DFT results

Compound  Symmetry  Case  Functional  Remark  Result
LiMnSb  P4/nmm  neutral Li-on-Mn antisite, 24-atom cell  GGA-PBEsol  doubtful: the moment doesn't fit the electron count, so bands are partly filled on this k-mesh  net spin moment of the cell 4.444 μB; largest spin moment on one atom 3.839 μB
Rb2P3  Fmmm  neutral H interstitial, 30-atom cell  r2SCAN+D3(BJ)-ATM  -  net spin moment of the cell 1 μB; largest spin moment on one atom 0.129 μB
tetragonal barium lanthanum manganese sulfide (BaLa2MnS5)  #140  substitutional lutetium impurity at the lanthanum site (Lu_La), 1 in 8  AM05+U  not the ground state  net spin moment of the cell 20 μB; largest spin moment on one atom 4.348 μB
perovskite YScO3  -  substitutional gold impurity at the scandium site (Au_Sc), 1 in 8  r2SCAN+D3(BJ)  -  net spin moment of the cell 2 μB; largest spin moment on one atom 0.907 μB
tetragonal Ba2Ca2As2O  #139  substitutional germanium impurity at the arsenic site (Ge_As), 1 in 10  TASK  -  net spin moment of the cell 1 μB; largest spin moment on one atom 0.301 μB
trigonal ordered In0.125Ga0.125Al0.75N  #156  substitutional silicon impurity at the aluminum site (Si_Al) (site 5 of 6), 16.7% Si  OFR2  doubtful  net spin moment of the cell 0.358 μB; largest spin moment on one atom 0.096 μB
cubic MnAl intermetallic  #221  substitutional rhenium impurity at the aluminum site (Re_Al), 1 in 16  GGA-PBEsol  doubtful  net spin moment of the cell 25.52 μB
delafossite AgInO2  -  substitutional chromium impurity at the indium site (Cr_In), 1 in 7  r²SCAN  -  net spin moment of the cell 3 μB; largest spin moment on one atom 2.611 μB
monoclinic CaGe2O5  -  substitutional niobium impurity at the germanium site (Nb_Ge) (6-fold site), 1 in 8  r²SCAN  -  net spin moment of the cell 1 μB; largest spin moment on one atom 0.518 μB
α-NiMoO4  -  substitutional indium impurity at the nickel site (In_Ni) (site 2 of 2), 1 in 4  r²SCAN  -  net spin moment of the cell 5 μB; largest spin moment on one atom 1.671 μB
trigonal InAl5PAs5  #156  substitutional cadmium impurity at the indium site (Cd_In), 1 in 4  GGA-PBEsol  doubtful: the moment doesn't fit the electron count, so bands are partly filled on this k-mesh  net spin moment of the cell 0.556 μB; largest spin moment on one atom 0.082 μB
monoclinic zirconium sulfide (ZrS3)  #11  substitutional calcium impurity at the zirconium site (Ca_Zr), 1 in 8  GGA-PBEsol  -  net spin moment of the cell 1.999 μB; largest spin moment on one atom 0.206 μB
orthorhombic CuGeO3  #51  substitutional lithium impurity at the germanium site (Li_Ge), 1 in 6  r²SCAN  not the ground state  net spin moment of the cell 5 μB; largest spin moment on one atom 0.755 μB
trigonal zirconium ruthenium iodide (ZrRuI6)  #157  substitutional scandium impurity at the zirconium site (Sc_Zr), 1 in 6  LDA  -  net spin moment of the cell 1 μB; largest spin moment on one atom 0.228 μB
orthorhombic ordered Sc0.375Ga0.375Al0.25N  #35  neutral gallium vacancy (V_Ga) (site 2 of 2), 32-atom cell  r2SCAN+D3(BJ)  -  net spin moment of the cell 1 μB; largest spin moment on one atom 0.675 μB
rhombohedral scandium cobalt bromide (Sc7CoBr12)  #148  substitutional hafnium impurity at the scandium site (Hf_Sc) (next to 5 Br and 1 Co), 7.14% Hf  vdW-DF2  -  net spin moment of the cell 1.006 μB; largest spin moment on one atom 0.413 μB
cubic thallium tantalum sulfide (Tl3TaS4)  #217  substitutional molybdenum impurity at the tantalum site (Mo_Ta), 1 in 4  r²SCAN  -  net spin moment of the cell 0.998 μB; largest spin moment on one atom 0.751 μB
cubic perovskite BaZrO3  -  substitutional bromine impurity at the oxygen site (Br_O), 1 in 24  DSH  doubtful  net spin moment of the cell 1 μB
hexagonal Mo3VS6Se2  #187  neutral selenium vacancy (Vac_Se), 36-atom cell  r²SCAN  -  net spin moment of the cell 5 μB; largest spin moment on one atom 1.704 μB
tilasite (CaMgAsO4F)  -  substitutional bismuth impurity at the calcium site (Bi_Ca), 1 in 4  GGA-PBEsol  -  net spin moment of the cell 1 μB; largest spin moment on one atom 0.251 μB
MgZnSiO4  Pmc21  Ag substituting for Mg, 1 in 4  GGA-PBEsol  -  net spin moment of the cell 1 μB; largest spin moment on one atom 0.378 μB
triclinic CuSbS2  #2  substitutional nickel impurity at the copper site (Ni_Cu) (2-fold site), 1 in 8  MGGAC  -  net spin moment of the cell 1.024 μB; largest spin moment on one atom 0.875 μB
cubic strontium iron tantalum oxide (Sr2FeTaO6)  #225  neutral oxygen vacancy (V_O), 30-atom cell  r²SCAN  not the ground state  net spin moment of the cell 13 μB
rhombohedral In3N2P  #146  substitutional lead impurity at the indium site (Pb_In) (site 3 of 4), 1 in 12  r²SCAN  -  net spin moment of the cell 0.999 μB; largest spin moment on one atom 0.158 μB
beta′-MoO3  #14  substitutional silver impurity at the molybdenum site (Ag_Mo) (site 1 of 2), 1 in 8  r²SCAN  -  net spin moment of the cell 3 μB; largest spin moment on one atom 1.196 μB
3C-SiC  -  substitutional cadmium impurity at the silicon site (Cd_Si), 1 in 27  r2SCAN+D3(BJ)-ATM  -  net spin moment of the cell 2 μB; largest spin moment on one atom 0.198 μB
monoclinic strontium calcium lead sulfide (Sr2CaPbS4)  #10  substitutional aluminum impurity at the lead site (Al_Pb), 16.7% Al  GGA-PBEsol  -  net spin moment of the cell 1 μB; largest spin moment on one atom 0.373 μB
CdHg4Te5  I-4  Sb substituting for Te (next to 4 Hg), 1 in 15  r²SCAN  doubtful  net spin moment of the cell 0.243 μB; largest spin moment on one atom 0.031 μB
tetragonal K5PdO2I  #123  neutral iodine vacancy (V_I), 36-atom cell  r2SCAN+D3(BJ)  -  net spin moment of the cell 1 μB; largest spin moment on one atom 0.010 μB
CuBC4N4  P-43m  F substituting for C, 1 in 16  GGA-PBEsol  -  net spin moment of the cell 1 μB; largest spin moment on one atom 0.642 μB
cubic Cs2PoBr6  #225  neutral polonium vacancy (V_Po), 36-atom cell  GGA-PBEsol  -  net spin moment of the cell 4 μB; largest spin moment on one atom 0.572 μB
chalcopyrite CuBSe2  #122  substitutional manganese impurity at the boron site (Mn_B), 1 in 10  r2SCAN+rVV10  -  net spin moment of the cell 4.058 μB; largest spin moment on one atom 4.088 μB